Calculated properties

monoclinic ordered Zr0.2Ti0.8N (C2/m, monoclinic) (-1% strain applied along the [010] axis) was studied in PBEsol, where its lattice parameter along the a axis equals 10.08 Å, its lattice parameter b equals 2.995 Å, its length of lattice vector c equals 7.449 Å, its density equals 5.987 g/cm3, its average nearest-neighbor distance equals 2.083 Å and its smallest first-neighbour distance of titanium equals 2.060 Å.
orthorhombic ordered Zr0.25Ti0.75N (Cmmm, orthorhombic) (+1.6% equibiaxial strain in (001)) was studied in r2SCAN, where its lattice parameter along the a axis equals 6.232 Å, its lattice parameter b equals 8.810 Å, its length of lattice vector c equals 3.041 Å, its density equals 5.787 g/cm3, its average nearest-neighbor distance equals 2.159 Å and its smallest first-neighbour distance of titanium equals 2.123 Å.
HfZr2O6 (I4/mmm) was studied in PBE, where its lattice parameter along the a axis equals 3.611 Å, its length of lattice vector c equals 15.32 Å, its density equals 7.595 g/cm3, its average nearest-neighbor distance equals 2.209 Å, its smallest first-neighbour distance of oxygen equals 2.205 Å and its longest O bond length in the first coordination shell equals 2.216 Å.
monoclinic PdNi7 intermetallic (P2/m, monoclinic) was studied in PBEsol, where its lattice parameter along the a axis equals 4.306 Å, its lattice parameter b equals 2.517 Å, its length of lattice vector c equals 8.246 Å, its density equals 9.774 g/cm3, its average nearest-neighbor distance equals 2.445 Å and its conventional-cell β equals 100.5 °.
Within PBEsol, cubic rubidium molybdenum mercury fluoride (Rb2MoHgF6) (Fm-3m, cubic) is found to have a lattice parameter along the a axis of 9.595 Å, a density of 4.372 g/cm3 and an average nearest-neighbor distance of 2.337 Å.
VSn2S6 (P-3m1) (+1% biaxial strain in the (0001) plane) was studied in PBE+D3(BJ), where its lattice parameter along the a axis equals 3.585 Å, its length of lattice vector c equals 16.83 Å, its density equals 4.260 g/cm3, its average nearest-neighbor distance equals 2.518 Å, its smallest first-neighbour distance of sulfur equals 2.431 Å and its longest S bond length in the first coordination shell equals 2.561 Å.
monoclinic nickel indium oxide (NiIn2O4) (C2, monoclinic) was studied in PBE+U, where its lattice parameter along the a axis equals 9.502 Å, its lattice parameter b equals 5.655 Å, its length of lattice vector c equals 6.523 Å and its conventional-cell β equals 90.40 °.
Within r2SCAN, trigonal hafnium niobium aluminum carbide (Hf3Nb3Al2C4) (P3m1, trigonal) (at 8 gigapascals) is found to have a lattice parameter along the a axis of 3.175 Å, a length of lattice vector c of 18.87 Å, a density of 9.235 g/cm3, an average nearest-neighbor distance of 2.306 Å, a smallest first-neighbour distance of aluminum of 2.810 Å and a longest Al bond length in the first coordination shell of 3.175 Å.